Simulation summary

| Crystal | System | Theory | Remark | Gibbs energy of the product complex relative to the separated reactants (25 °C) [kJ/mol] |
|---|---|---|---|---|
| aqueous cleavage of the Si-F bond of Si(OSiH3)(OH)2-F (a cluster model of fluorinated SiO2) by acid hydrolysis with H3O⁺ | 3 further explicit waters, etchant at 1 mol/L, associative path | DLPNO-CCSD(T)/CBS//B3LYP-D4 plus ωB97M-V/SMD solvation | this method missed its lab check; probably too high, as the hydronium must stay beside the bond | 70.5 |
| the aqueous cleavage of the In-O bond of InF2(H2O)-OIn(OH)2(H2O) (a cluster model of In2O3) by HF2⁻ | 3 further explicit waters, etchant at 1 mol/L, a path on which the metal first binds the new group | PBE0-D3(BJ)/SMD//B3LYP-D4 | this method missed its lab check; includes the metal's uptake of water; the metal may hold too few waters; forms with a further bridge, which can be much lower, were left out | -47.4 |
| Si-N hydrolysis step in acidic wet etching of SiCN (modeled by the Si(CH3)2(NH2)-NHSiH3 cluster) with aqueous H3O⁺ | 3 further explicit waters, etchant at 1 mol/L, associative path | PBE0-D3(BJ)/SMD//B3LYP-D4 | this method missed its lab check | -60.2 |
| the aqueous cleavage of the Ge-Ge bond of Ge(GeH3)(OH)2-GeH3 (a cluster model of germanium) by OH⁻ | 3 further explicit waters, etchant at 1 mol/L, associative path | ωB97M-V/C-PCM//B3LYP-D4 | this method missed its lab check | -2.4 |
| the aqueous cleavage of the In-O bond of In(OH)2(H2O)-OGa(OH)2(H2O) (a cluster model of an oxide of In, Ga, Zn or Sn, such as IGZO or ITO) by HF2⁻ | 3 further explicit waters, etchant at 1 mol/L, a path on which the metal first binds the new group | LC-ωPBE-D3(BJ)/SMD//B3LYP-D4 | this method missed its lab check; includes the metal's uptake of water; the metal may hold too few waters; forms with a further bridge, which can be much lower, were left out | -38.4 |
| aqueous reaction SiF3-NHSiH3 + HF + H3O⁺ (Si–N cleavage, silicon nitride cluster model) | 3 further explicit waters, etchant at 1 mol/L, its parts already together, associative path | LC-ωPBE-D3(BJ)/SMD//B3LYP-D4 | this method missed its lab check; a structure keeps a stray imaginary mode | -65.8 |
| the aqueous cleavage of the Ti-O bond of Ti(OH)3-OTi(OH)3 (a cluster model of TiO2) by HF with H3O⁺ | 3 further explicit waters, etchant at 1 mol/L, its parts already together, a path on which the metal first binds the new group | ωB97M-V/C-PCM//B3LYP-D4 | this method missed its lab check; includes the metal's uptake of water; the metal may hold too few waters; forms with a further bridge, which can be much lower, were left out | -34.7 |
| the aqueous cleavage of the Si-N bond of Si(OH)3-NHSiH3 (a cluster model of silicon nitride) by water (helped by ethylenediamine) | 3 further explicit waters, etchant at 1 mol/L, associative path | ωB97M-V/C-PCM//B3LYP-D4 | this method missed its lab check | -9.1 |
| oxidation of the Si-Si bond in the silicon cluster model Si(OH)3-SiH3 by aqueous H2O2/HCl | 3 further explicit waters, etchant at 1 mol/L, its parts already together, multistep oxidation | PBE0-D3(BJ)/SMD//B3LYP-D4 | this method missed its lab check | -522.2 |
| aqueous cleavage of the Si-Si bond of SiH3-SiH3 (a cluster model of silicon) by water (helped by NH3) | 3 further explicit waters, etchant at 1 mol/L, associative path | LC-ωPBE-D3(BJ)/SMD//B3LYP-D4 | this method missed its lab check | -44.8 |
| Si-Si bond-breaking attack of OH⁻(aq) on the SiH(SiH3)(OH)-SiH3 cluster model of silicon | 3 further explicit waters, etchant at 1 mol/L, associative path | ωB97M-V/C-PCM//B3LYP-D4 | this method missed its lab check | -104.9 |
| aqueous cleavage of the Si-H bond of Si(SiH3)(PH2)(OH)-H (a cluster model of silicon with phosphorus) by OH⁻ | 3 further explicit waters, etchant at 1 mol/L, associative path | DLPNO-CCSD(T)/CBS//B3LYP-D4 plus ωB97M-V/SMD solvation | this method missed its lab check | -91.5 |
| aqueous cleavage of the Si-O bond of Si(OH)2F-OSiH3 (a cluster model of SiO2) by water (helped by NH4⁺) | 3 further explicit waters, etchant at 1 mol/L, associative path | ωB97M-V/SMD//B3LYP-D4 | this method missed its lab check | 34.7 |
| bond-breaking attack by aqueous H2O2, whose O–O bond stays intact, on the Sn–O bond of the Sn-silicate model cluster Sn(OH)3–OSi(OH)3 | 3 further explicit waters, etchant at 1 mol/L, a path on which the metal first binds the new group | ωB97M-V/SMD//B3LYP-D4 | this method missed its lab check; includes the metal's uptake of water; the metal may hold too few waters; forms with a further bridge, which can be much lower, were left out | -4.2 |
| the aqueous cleavage of the Si-N bond of Si(OH)3-NHSiH3 (a cluster model of silicon nitride) by water (helped by NH3) | 3 further explicit waters, etchant at 1 mol/L, associative path | ωB97M-V/SMD//B3LYP-D4 | this method missed its lab check | -11.9 |
| aqueous Ge-Si scission with F⁻ as the etching species (Ge(SiH3)(OH)2-SiH3 cluster for SiGe) | 4 further explicit waters, etchant at 1 mol/L, associative path | LC-ωPBE-D3(BJ)/SMD//B3LYP-D4 | this method missed its lab check | 6.4 |
| the aqueous cleavage of the Si-Si bond of SiF3-Si(SiH3)3 (a cluster model of silicon) by OH⁻ | 3 further explicit waters, etchant at 1 mol/L, associative path | r²SCAN-D4/SMD//B3LYP-D4 | this method missed its lab check | -157.9 |
| GeF3-GeH3 + CH3COOOH reaction (aqueous Ge-Ge oxidation, cluster model of Ge) | 3 further explicit waters, etchant at 1 mol/L, multistep oxidation | ωB97M-V/C-PCM//B3LYP-D4 | this method missed its lab check | -367.2 |
| aqueous cleavage of the Si-N bond of Si(OSi(OH)3)(OH)2-NHSiH3 (a cluster model of nitride with silica on it) by HF2⁻ | 3 further explicit waters, etchant at 1 mol/L, associative path | ωB97M-V/C-PCM//B3LYP-D4 | this method missed its lab check | -44.8 |
| aqueous cleavage of the Si-O bond of Si(CH2NH2)(OH)2-OSiH3 (a cluster model of a low-k film or a silane's monolayer) by water (helped by H3PO4) | 3 further explicit waters, etchant at 1 mol/L, associative path | r²SCAN-D4/SMD//B3LYP-D4 | this method missed its lab check | -36.2 |
| Zr-N bond breaking by aqueous H3PO4 etchant on surface-oxidized Zr nitride (surface cluster model Zr(OH)3-NH2) | 3 further explicit waters, etchant at 1 mol/L, a path on which the metal first binds the new group | ωB97M-V/C-PCM//B3LYP-D4 | this method missed its lab check; includes the metal's uptake of water; the metal may hold too few waters | -195.9 |
| the aqueous cleavage of the Si-H bond of Si-H on the dimer of a nine-atom cage cut from Si(100) and capped with H (a cluster model of silicon) by F⁻ | 3 further explicit waters, etchant at 1 mol/L, associative path | PBE0-D3(BJ)/SMD//B3LYP-D4 | this method missed its lab check | 6.8 |
| HF-facilitated water attack on cluster-modeled SiO2 (SiF3-OSi(OH)3) with Si-O bond rupture in an aqueous medium | 3 further explicit waters, etchant at 1 mol/L, associative path | ωB97M-V/SMD//B3LYP-D4 | this method missed its lab check | 29.4 |
| aqueous-phase Si–H scission of Si(OH)3-H by the OH⁻ ion | 3 further explicit waters, etchant at 1 mol/L, associative path | r²SCAN-D4/SMD//B3LYP-D4 | this method missed its lab check | -101.8 |
| Si-Si bond-breaking attack of OH⁻(aq) on the Si(SiH3)(OH)F-SiH3 cluster model of silicon | 3 further explicit waters, etchant at 1 mol/L, associative path | ωB97M-V/SMD//B3LYP-D4 | this method missed its lab check | -139.7 |
| the aqueous cleavage of the Si-O bond of Si(OSi(OH)3)2F-OSi(OH)3 (a cluster model of SiO2) by HF2⁻ | 3 further explicit waters, etchant at 1 mol/L, associative path | LC-ωPBE-D3(BJ)/SMD//B3LYP-D4 | this method missed its lab check | 11.8 |
| aqueous cleavage of the Si-Si bond of SiH-Si at a corner of a ten-atom cage cut from silicon and capped with H, as on a (111) face (a cluster model of silicon) by F⁻ | 3 further explicit waters, etchant at 1 mol/L, associative path | LC-ωPBE-D3(BJ)/SMD//B3LYP-D4 | this method missed its lab check | 17.2 |
| Al–O bond cleavage in Al(OH)2(H2O)-OAl(OH)2(H2O) (a cluster model of Al2O3) by H2O2 in aqueous solution with the reagent's O–O bond left intact | 3 further explicit waters, etchant at 1 mol/L, a path on which the metal first binds the new group | ωB97M-V/SMD//B3LYP-D4 | this method missed its lab check; includes the metal's uptake of water; the metal may hold too few waters; forms with a further bridge, which can be much lower, were left out | 14.1 |
| Si–Ge bond cleavage in SiHF2-GeH3 (a cluster model of SiGe) by HF2⁻ in aqueous solution | 3 further explicit waters, etchant at 1 mol/L, associative path | LC-ωPBE-D3(BJ)/SMD//B3LYP-D4 | this method missed its lab check | -115.4 |
| breaking of the Si-C bond in a cluster model of SiCN, Si(NH2)3-CH2SiH3, on reaction with HF in the aqueous phase | 3 further explicit waters, etchant at 1 mol/L, associative path | ωB97M-V/C-PCM//B3LYP-D4 | this method missed its lab check | -118.1 |
| cleavage of the Si–N bond of the silicon nitride cluster model Si(NH2)3-N(SiH3)2 by H3PO4 in aqueous solution | 3 further explicit waters, etchant at 1 mol/L, associative path | ωB97M-V/C-PCM//B3LYP-D4 | this method missed its lab check | -89.9 |
| the aqueous cleavage of the Si-Sn bond of SiH3-SnH3 (a cluster model of SiGeSn) by OH⁻ | 3 further explicit waters, etchant at 1 mol/L, associative path | r²SCAN-D4/SMD//B3LYP-D4 | this method missed its lab check; a structure keeps a stray imaginary mode | -55.0 |